Simulation summary

When rhombohedral VTe2 (space group R3m) (double counting: fixed, kelvin: 600) is calculated with PBEsol+DMFT at 600 K with a fixed double counting, the proportion of states on the magnetic ions at the poorer edge of the DMFT band gap, defined as 0 if the gap is absent or set by a broad band is 0.0 %.